DFT results

Q: What does r²SCAN give for an ordered alloy with Al on 1 of 6 Ga sites in GaN in P63mc (wurtzite structure, neutral Ga5AlN6 cell of symmetry P31m, in tension along [0001], other stresses relaxed) (remark: not checked against measurements; earlier instabilities weren't tested)?
A: The theoretical tensile strength, taken at the first true-stress peak is 35.8 GPa, the critical engineering strain ε$_{c}$ at peak tensile stress is 13.6 % and the relative change in theoretical tensile strength σ$_{th}$ vs. the pure host is 3.4 %.

Q: What does HSE06 on r2SCAN geometries give for a periodically ordered alloy containing 1 B_Al per 8 Al lattice sites in AlN in P6$_{3}$mc, No. 186 (wurtzite structure, neutral Al7BN8 cell of symmetry P3m1, in tension along [0001], other stresses relaxed) (remark: not checked against measurements; earlier instabilities weren't tested)?
A: The theoretical tensile strength (estimated at the strain of the r2SCAN stress peak) is 30.0 GPa.

Task: estimate the r²SCAN result for LiTaO$_{3}$ in R3c, No. 161 (LiNbO3-type structure, in tension along [2-1-10], other stresses relaxed) (remark: this method missed its lab check).
Answer: theoretical tensile strength, taken at the first true-stress peak 13.1 GPa and ratio of theoretical strength to Young's modulus (σ$_{th}$/E) 0.061

Task: estimate the RPBE result for a perfect crystal of bcc Mo (pulled normal to (310) at 0 K with the lateral lattice held and no shear, in its smallest cell, which allows no slip) (remark: not checked against measurements).
Answer: peak normal stress σ$_{max}$ in an ab initio tensile test 37.4 GPa